First-principles data

According to r2SCAN+rVV10, the reaction O-H* + MoF6 → O-MoF5* + HF at a full inhibitor layer of ethanol (bound by EtOH + OH* → C2H5O* + H2O; 5.4 per nm²) on amorphous Al2O3 with 7.2 OH per nm² (1.11 nm² cell) (remark: not checked against measurements; from a constrained structure, not a true saddle; one patch of a glass that a learned potential made; the slab has a lower form) has a shift of the transition-state energy by the inhibitor, inhibited less uninhibited surface, each at its best site of 0.49 eV.